DFT results

## 2-QL In2S3 film (α-In2Se3 prototype) with AbBcA–BaCcB stacking and an octahedral–octahedral interface, biaxial strain of -4%, stacking sequence read from the bottom up, capital letters denote anions
HSE06 on r2SCAN+rVV10 geometries results
remark: not checked against measurements; a layer's own planes slip at some shifts, so it may keep its form only by symmetry
V_top − V_bottom (mean electrostatic potential at each layer's atoms): 0.0 mV